DFT results

α-Al2O3 (R-3c), Na on Al's site, charge +1, spin 3/2, about C3 symmetry, nucleus: Al with 6 O at 1.85 to 1.97 Å, 2.92 Å from the atom with the most spin, mean of 3 alike | PBEsol on HSE06 geometries (remark: the ground state is unsure) | quadrupole coupling constant C_Q(²⁷Al): 1.16 MHz | site spin magnetisation (Voronoi-cell integration): -0.002 electrons